DFT results

Calculations on MnAgF6 (R-3) (with the lattice vectors of ReAgF6) with DFT-PBEsol yield a lowest Γ-point phonon frequency excluding acoustic modes (imaginary reported as negative) of 35.38 cm⁻¹. With vdW-DF-C09, we obtain for ordered AlP0.4Sb0.6 (C2) a volume of 25.9 Å³/atom. With DFT-r2SCAN, we obtain for ordered BeSnP1.5As0.5 (C2) (under biaxial strain of -1.2% in the (001) plane) (remark: doubtful) a low-frequency dielectric constant of 12.1. With DFT-HSE06, we obtain for Lu2C3N6 (R32) ((10-10) in-plane biaxial strain of +2.25%, no out-of-plane cell relaxation) a theoretical lowest direct bandgap of 4.917 eV. Calculations on Ga2AlPAs2 (Cm) with BLYP yield a directionally averaged hole effective mass (harmonic mean) of 0.118 mₑ. Calculations on Hf2ZrTaSe2Te6 (P1) with MGGAC yield a theoretical band gap Eg of 0.00 eV. Calculations on Ca2Os2Ge2C (C2/m) (+3.6% shear strain between [010] and [001]) with DFT-HSE06 yield a D(E) averaged from about 0.2 eV below to about 0.2 eV above EF of 0.257 states/eV per atom, an E_strain of 4.114 meV atom⁻¹ and a shearing stress (τ) of 2.026 GPa. With r²SCAN+D3(BJ)-ATM, we obtain for Ir3WO8 (Immm) a volume of 10.8 Å³/atom. With HISS, we obtain for SrZnGa2Sn (Imm2) a D(E) averaged from about 0.2 eV below to about 0.2 eV above EF of 0.145 states/eV per atom. Calculations on CdLa2 (Cmcm) with DFT-r2SCAN yield a ΘD (elastic) of 168.8 K. Calculations on Cs3Ag2Cl2Br3 (I4/mmm) (uniaxially strained by -1% along [110]) with DFT-r2SCAN yield an average Poisson strain of 0.214 %. Calculations on fcc Pt (+3% [001] uniaxial strain, lateral dimensions fixed) with DFT-r2SCAN yield a ⟨dNN⟩ of 2.786 Å, a shortest center-to-vertex distance in the Pt coordination polyhedron of 2.786 Å and a distance from Pt to its farthest first-shell neighbor of 2.828 Å. Calculations on Ir2Cd3 (P-3m1) (with the lattice vectors of Ir2In3) with DFT-r2SCAN (remark: without LO-TO splitting) yield a maximum zone-center phonon frequency (no LO-TO splitting) of 217 cm⁻¹. With DFT-HSE06, we obtain for CaSnSeTe (Pmm2) (with the lattice vectors of SrSnSeTe) a ⟨dNN⟩ of 3.018 Å and an avg. NN distance at the Ca site (6 neighbors) of 3.232 Å. Calculations on CaCdH2O2F2 (Pm) with rMS-RPBEl (remark: doubtful) yield a directionally averaged hole effective mass (harmonic mean) of 2.613 mₑ. With DFT-r2SCAN, we obtain for γ-MoC (P-6m2) (under biaxial strain of -2% in the (0001) plane) a theoretical band gap Eg of 0.00 eV. Experiment gives unstrained MoC (phase not stated) a band gap of 0 eV (a metal, no gap). With DFT-PBEsol, we obtain for BaTa2O6 (P4/mmm) a lowest Γ-point phonon frequency excluding acoustic modes (imaginary reported as negative) of 62.33 cm⁻¹, an ε∞ (isotropic average) of 5.427, an average lattice thermal conductivity at 300 K of 8.928 W/(m K), a lattice contribution to the thermal conductivity normal to the c axis at 300 K of 10.94 W/(m K), an isotopically pure lattice thermal conductivity κ_pure at 300 K, averaged over x, y and z of 8.941 W/(m K) and a mean long-wavelength refractive index of 2.329. Calculations on Zn3AsCl2I (Pm) with DFT-r2SCAN yield a directionally averaged hole effective mass (harmonic mean) of 0.344 mₑ. With mTASK, we obtain for B4N2AsP (Pm) (at 3 GPa) a theoretical band gap Eg of 0.00 eV. With DFT-r2SCAN, we obtain for Ti2AlCu (P4/mmm) (with the lattice vectors of Ti2AlAg) a D(E) averaged from about 0.2 eV below to about 0.2 eV above EF of 0.586 states/eV per atom, a mean magnitude of the group velocity on the Fermi surface of 4.093 10⁵ m/s, a spin polarisation in the vicinity of the Fermi level of 19.35 % and a maximum local spin moment of 0.837 μB. Calculations on ordered CdS0.25Se0.75 (Pm) (under biaxial strain of +0.8% in the (001) plane) with DFT-PBEsol yield an E_strain of 0.781 meV atom⁻¹ and an average of the two in-plane principal stresses (tension taken as positive) of 0.576 GPa. Calculations on CaCu4As2 (R-3m) with r²SCAN+SOC yield a volume of 15.9 Å³/atom. With DFT-r2SCAN, we obtain for MgBeGe2P4 (I-4) (under biaxial strain of +1% in the (110) plane) a volume of 20.0 Å³/atom. Calculations on BaSr2Mg6N6 (P-31m) with DFT-PBEsol yield an ε∞ (isotropic average) of 6.444, an average lattice thermal conductivity at 300 K of 5.685 W/(m K), a lattice contribution to the thermal conductivity normal to the c axis at 300 K of 6.273 W/(m K), a κL,c(300 K) of 4.508 W/(m K), an isotopically pure lattice thermal conductivity κ_pure at 300 K, averaged over x, y and z of 5.743 W/(m K) and a mean long-wavelength refractive index of 2.539. With DFT-r2SCAN, we obtain for BePb2Sn3Te6 (C2/m) a volume of 32.1 Å³/atom. Calculations on TaNb2VC4 (P3m1) (on the lattice of TaNb2SiC4) with DFT-r2SCAN yield a lowest Γ-point phonon frequency excluding acoustic modes (imaginary reported as negative) of 78.11 cm⁻¹. Calculations on L12 CrNi3 (uniaxially strained by +1% along [001]) with SevenNet-l3i5 (machine-learned potential) (remark: without LO-TO splitting) yield a maximum zone-center phonon frequency (no LO-TO splitting) of 284 cm⁻¹. Calculations on La2NdYPd4 (Cm) with DFT-PBEsol yield a D(E) averaged from about 0.4 eV below to about 0.4 eV above EF of 1.353 states/eV per atom, a spin polarisation in the vicinity of the Fermi level of 50.57 % and a maximum local spin moment of 3.121 μB. With TASK, we obtain for Ca4N2Se (Cmcm) a theoretical band gap Eg of 2.20 eV. With DFT-r2SCAN, we obtain for CuAu-type In0.5Ga0.5P (uniaxially strained by +0.5% along [001]) an E_strain of 0.123 meV atom⁻¹ and an axial stress under uniaxial loading (tensile positive) of 0.400 GPa. With rMS-RPBEl, we obtain for ordered AlSi0.25Ge0.75P (Cm) (remark: doubtful: the cell isn't fully relaxed) a ΔEf of -0.37 eV atom⁻¹. With MACE-MPA-0 (machine-learned potential), we obtain for AuGaTe2 (I-42d) (uniaxially strained by +1.2% along [110]) (remark: without LO-TO splitting) a maximum zone-center phonon frequency (no LO-TO splitting) of 180 cm⁻¹.